Simulation summary

[DFT-PBEsol] (11-20) iron(II) selenide surface (P63/mmc, no. 194), 5.6 Å thick: density of states within about 0.4 eV of the Fermi level = 1.048 states/eV per atom, spin polarisation near the Fermi level = -42.12 %, largest spin moment on one atom = 1.745 μB